When YVZr2 (space group P3m1) (on the lattice of YHfZr2) is calculated with LDA, the net magnetic moment μ is 0.4 μ_B/atom.
When Mg4Sb2O (space group I4/mmm) is calculated with PBEsol, the formation energy from the elements is -1.0 eV atom⁻¹.
We ran HSE06 on InCdScO4 (space group R3m) (at 7.5 GPa) and found that its computed band gap Eg is 2.9 eV.
When GaBaAgF6 (space group P312) is calculated with PBE, the computed band gap Eg is 2.7 eV.
We ran PBE0 on ZnCdTe2 (space group P-4m2) (+2.4% biaxial strain in the (001) plane) and found that its computed smallest valence-to-conduction band gap at the same k-point is 2.537 eV.
When InAlN2 (space group P3m1) (+1.5% uniaxial strain along [0001]) is calculated with MACE-MPA-0 (machine-learned potential), the mean atomic volume is 13 Å^3/atom.
We ran GFN1-xTB (tight binding) on Si5CGe4 (space group Imm2) and found that its computed band gap Eg is 0.0 eV.
When Ag2MgGeTe4 (space group I-4) (-2.4% biaxial strain in the (001) plane, other dimensions held) is calculated with LDA, the computed band gap Eg is 0.3 eV.